Computed values

Task: estimate the PBE0-D3(BJ) on r2SCAN+rVV10 geometries result for one HF molecule in As2Se3 (amorphous) (lowest-energy interstitial site of one cell, centre 2.96 Å from the nearest pristine host atom, shortest contact with the host H···Se 2.20 Å) (remark: not checked against measurements; a learned potential made the glass).
Answer: solution energy (from the free gas, negative if bound) -0.49 eV

Q: What does PBEsol on r2SCAN geometries give for Hf_Al in AlSc [No. 221] (chemical-potential range limited by precipitation of the pure elements or by vacancies forming spontaneously, without other compounds as competing phases) (remark: not checked against measurements)?
A: The solution energy (Sc-rich, Hf from bulk Hf) is -0.04 eV and the solution energy (Al-rich, Hf from bulk Hf) is 0.90 eV.

Q: What does PBEsol on r2SCAN geometries give for In_Ti in AlTi2N [No. 194] (remark: not checked against measurements)?
A: The solution energy (against bulk In and bulk Ti) is 3.71 eV.

Task: estimate the RPBE on r2SCAN geometries result for interstitial Ti in amorphous ZrB2 (starting positions at the largest voids, after relaxation, mean over sites) (remark: not checked against measurements; a learned potential made the glass).
Answer: solution energy (against bulk Ti) 0.01 eV

Task: estimate the PBEsol on rescaled r2SCAN geometries result for C trapped at a vacancy of Ti in AlTiN2 [No. 141] (C next to 1 N, one Al atom moved from its own site to a site of Ti, host N displaced off the lattice sites, including the vacancy's formation, C taken from diamond, removed Ti referred to the pure element) (remark: not checked against measurements; a site further from the vacancy may bind it more).
Answer: solution energy (without zero-point energy) 7.75 eV

Q: What does RPBE on r2SCAN geometries give for Li_Pd in Pd2Si [No. 189] (most stable of the symmetry-inequivalent sites) (remark: not checked against measurements)?
A: The solution energy (against bulk Li and bulk Pd) is -0.07 eV.

Q: What does r²SCAN give for vanadium on the Ti site in TiC [No. 225] (remark: not checked against measurements)?
A: The solution energy (against bulk V and bulk Ti) is 0.77 eV.

Task: estimate the r²SCAN result for La_Al in Al2Au [No. 225] (chemical-potential range limited by precipitation of the pure elements or by vacancies forming spontaneously, without other compounds as competing phases) (remark: not checked against measurements).
Answer: solution energy (Au-rich, La from bulk La) 1.09 eV and solution energy (Al-rich, La from bulk La) 1.81 eV